Calculated properties

W2Cr3Mo (Amm2) by revTPSS (remark: doubtful: it includes the strain energy of another functional's geometry) -> energy of mixing ΔE_mix (reference states: WCr2 and WMo2, both in space group I4/mmm) 42.03 meV/atom